When the (100) surface of Rb2UO4 in I4/mmm (8.7 Å film) is calculated with DFT-PBEsol, the EA is 2.31 eV.